DFT (LDA) run on In2PtPd (space group No. 225) finished: formation energy = -0.5 eV/atom
PBEsol+DMFT run on Nb2SiC (space group No. 194) finished: largest lasting moment of a d shell in the paramagnet = 0.079 μB, largest instantaneous moment of a d shell = 1.688 μB, mass enhancement of the quasiparticles = 1.058
BEEF-vdW run on PtMo3Ti4 (space group No. 47) (remark: doubtful: it includes the strain energy of another functional's geometry) finished: formation energy = -0.3 eV/atom
AM05 run on Bi3GaHf2 (space group No. 115), -4.5% equibiaxial strain in (001) finished: density of states within about 0.2 eV of the Fermi level = 0.376 states/eV per atom, energy relative to the unstrained cell = 60.77 meV/atom, mean in-plane stress, positive in tension = -10.07 GPa